First-principles data

compound & symmetry & case & theory & E$_{vac}$ − E$_{F}$ [eV] \\
\hline
orthorhombic Mg$_{5}$Rh$_{6}$V (010) surface & #65 & 12.9 Å slab & rev-vdW-DF2 & 4.15 \\
BiMg$_{4}$Pd & - & slab cut parallel to the (001) plane, thickness ≈ 10 Å, indices referred to the ordered cell, In substituted for the outermost Mg & DFT (PBEsol) & 3.86 \\
SrPtGe & P213 & (001) surface, 6.6 Å film & r2SCAN meta-GGA & 3.33 \\
As$_{4}$Nb$_{5}$Pd$_{4}$ & - & slab cut parallel to the (110) plane, ~7 Å thick & DFT-LDA & 4.52 \\